Calculated properties

Q: What does r2SCAN give for SrAuP (I-4m2)?
A: The average DOS within approximately ±0.2 eV of the Fermi level is 0.150 states/eV per atom, the G_Hill is 34.35 GPa, the isotropic Young's modulus in the Voigt–Reuss–Hill (VRH) scheme is 88.93 GPa, the elastic stiffness constant C11 is 125.0 GPa, the elastic stiffness constant C12 is 37.35 GPa and the elastic stiffness constant C13 is 44.52 GPa.

Q: What does r2SCAN give for ZrNbN (P4/nmm)?
A: The average DOS within approximately ±0.2 eV of the Fermi level is 0.465 states/eV per atom, the G_Hill is 106.8 GPa, the isotropic Young's modulus in the Voigt–Reuss–Hill (VRH) scheme is 273.7 GPa, the elastic stiffness constant C11 is 319.5 GPa, the elastic stiffness constant C12 is 144.6 GPa and the elastic stiffness constant C13 is 139.5 GPa.

Task: estimate the r2SCAN result for Cs2Te3 (Cmc21) (-2% uniaxial strain along [100]).
Answer: distance from Cs to its farthest first-shell neighbor 4.181 Å and average transverse strain 0.602 %

Q: What does PBEsol give for TaIr3Al2 (P63/mmc)?
A: The elastic stiffness constant C33 is 370.2 GPa, the elastic stiffness constant C44 is 97.93 GPa, the ν_VRH is 0.313, the longitudinal sound velocity vl (polycrystalline) is 5.065 km/s, the transverse sound velocity vt of the polycrystalline aggregate is 2.643 km/s and the Debye characteristic temperature from elastic data is 358.6 K.

Q: What does HSE06 give for HgMg4S3Se2 (Imm2)?
A: The calculated smallest valence-to-conduction band gap at the same k-point is 2.810 eV.

Q: What does vdW-DF2 give for Ni6CuAgAl4 (I4/mmm)?
A: The V/N is 13.4 Å³ per atom.

Q: What does LDA give for C5H5FBrN (P21/m) (at 3 GPa)?
A: The calculated smallest valence-to-conduction band gap at the same k-point is 2.370 eV.

Task: estimate the r²SCAN0 result for Ca3Cu2Hg2P4 (P-3m1).
Answer: V/N 20.2 Å³ per atom